compound & case & theory & remark & result \\
\hline
amorphous Si4O5N2 & one Xe atom, at one cell's bottleneck, in a ring of 6 Si, 1 N and 5 O atoms, centred 1.95 Å from the nearest atom of the undisturbed glass, closest contact Xe to O 2.69 Å & PBE0-D3(BJ) on r2SCAN+rVV10 geometries & not checked against measurements; a learned potential made the glass & permeation activation energy EP (maximum along the most favorable pathway through the glass, measured from the free gas) 4.44 eV; diffusion activation energy ED (maximum along the most favourable pathway through the glass, measured from the most stable site) 4.69 eV \\
CH3CH(CH3)NH2 adsorbed on Ni/Si-terminated NiSi(010) (axes b < a < c) & - & optB88-vdW//rev-vdW-DF2 & the same calculation in rev-vdW-DF2 missed its lab check & energy of adsorption (negative = exothermic) -1.56 eV; formation energy (gas-phase references: CH4, NH3, H2) 0.52 eV \\
HfF4 surface with (100) orientation & reaction HfCl3* + F* → Hf vacancy + HfFCl3(g) at a top Hf atom (originally bonded to 6 F), 1.52 nm² cell & HSE06-D3(BJ)//r2SCAN+rVV10 & not checked against measurements; a state may be metastable & E_des(etch product) 2.70 eV \\
the first transition state in the aqueous cleavage of the Si-Ge bond of Si(GeH3)2F-GeH3 (a cluster model of SiGe) by water & 3 further explicit waters, in pure water, associative path; at this point: Si-O forms and 2 H transfers & B3LYP-D4/C-PCM & - & length of the Si–Ge bond to the leaving group 2.400 angstrom; abs(ν_imag) 412 cm⁻¹; internuclear distance of the nascent Si–O bond 1.901 angstrom; angle of the bond being formed to the leaving-group bond 90 ° \\
the reaction BH2OH* → BH2* + OH* on Mo(321) & - & harmonic transition-state theory on rev-vdW-DF2 & this method missed its lab check on barriers & log10(k1/s⁻¹), forward step, T = 200 °C 10.2; log10(k1/s⁻¹), forward step, T = 300 °C 10.7; log10(k1/s⁻¹), forward step, T = 400 °C 11.1; lg(k_rev/s⁻¹) at 300 °C, site-normalised, unit coverages 0.9; log10 of the reactive sticking probability at 300 °C 0.0 \\
clean, fully strained Ge0.875Sn0.125(001)-2×1, lattice-matched in plane to Ge (strain −1.9%) & reaction GeH4(g) → GeH3* + H* (dissociative adsorption) at the two atoms of one dimer (bare Ge and bare Ge), 2.56 nm² cell & transition-state theory on rev-vdW-DF2//r2SCAN+rVV10 & r2SCAN+rVV10 missed its lab check on barriers; one random arrangement of the alloy & log10 r (r in s⁻¹ per free site), from the gas phase at 1 Torr and 300 °C -0.7; log10 r (r in s⁻¹ per free site), from the gas phase at 1 Torr and 400 °C -0.1; log10 r (r in s⁻¹ per free site), from the gas phase at 1 Torr and 500 °C 0.4; log10(k/s⁻¹) from the adsorbed state at 300 °C 6.6; log10(k/s⁻¹) from the adsorbed state at 400 °C 7.4; log10(k/s⁻¹) from the adsorbed state at 500 °C 8.1 \\
monoclinic hafnium oxide & substitutional carbon impurity at the oxygen site adjacent to a hydrogen interstitial defect, charge -1, at a 4-fold site of O, C1 symmetry, atom: the defect's C, with 1 H, 4 Hf and 3 O as neighbours & r²SCAN & - & largest eigenvalue of the on-site force-constant matrix (all other atoms held fixed) 45.9 eV/Å²; on-site force constant along the intermediate principal axis (all other atoms fixed) 23.4 eV/Å²; self-force constant along the softest principal axis with the rest of the lattice frozen 14.4 eV/Å² \\
bare W(110) & reaction C2H5S* → C2H4 + SH* at a full inhibitor layer of diethyl sulfide (bound by Et2S → C2H5S* + C2H5*; 2.7 per nm²), 1.48 nm² cell & r2SCAN+rVV10 & - & qB(reacting S, TS) from Bader charge analysis -0.88 e; qB(reacting H, TS) from Bader charge analysis 0.12 e \\
monoclinic zirconia & substitutional carbon impurity at the oxygen site, charge -1, spin 1/2, on the O site with 4 Zr at a mean 2.21 Å, about C1 symmetry, nucleus: O with 4 Zr at 2.14 to 2.32 Å, 2.69 Å from the atom with the most spin & PBEsol on HSE06 geometries & this charge is never the stable one & ¹⁷O Fermi contact term -14.9 MHz; A_dip(¹⁷O) (A∥ = A_iso + 2A_dip) -6.19 MHz; ¹⁷O quadrupolar coupling constant CQ -0.85 MHz; spin-up minus spin-down electron count in the atom's Voronoi cell 0.043 electrons \\
interstitial O at the asymmetric 53° grain boundary (12 -10 -2 3)/(-4 -6 10 13) in hcp Ru & site ranked 12 of 161 from the most stable by a learned potential, 0.77 solute atoms per nm² & PBEsol & not checked against measurements; it moved off that site as it relaxed & E_seg relative to the most stable site in bulk Ru (negative if bound) -2.64 eV \\
amorphous In-Ga-Zn-O (In:Ga:Zn = 1:3:2) & O atom (bonded to 2 Ga and 1 Zn; 3.10 Å from the defect) at an O vacancy (charge +2; the missing O was bonded to 1 In, 1 Ga and 2 Zn; nearest metals In at 2.4 Å, Zn at 2.5 Å, Zn at 2.8 Å, Ga at 3.0 Å and Ga at 3.3 Å) & r²SCAN & such values missed their lab check; a learned potential made the glass & ¹⁷O C_Q 4.98 MHz; electric field gradient asymmetry parameter 0.47 \\
rock-salt AlN doped with 33.3 at.% Er (cation basis) & stress-free, one quasi-random Al32Er16N48 cell & LDA & the same calculation in r2SCAN+rVV10 missed its lab check & ΔE vs. wurtzite (B4) 208.0 meV per formula unit \\